DFT results

An In atom (bonded to 6 O; 3.84 Å from the defect) at an O vacancy (charge 0; the missing O was bonded to 2 Ga and 1 Zn; nearest metals Zn at 1.3 Å, Ga at 1.6 Å, Ga at 1.7 Å, Ga at 3.5 Å and In at 3.8 Å) in amorphous InGaZnO4 of low density (4.75 g/cm³) was studied in LAK on r2SCAN geometries (remark: such values missed their lab check, which had only other elements; a learned potential made the glass; the sign means little, as η is near 1), where its quadrupole coupling C_Q of ¹¹⁵In equals 231 MHz.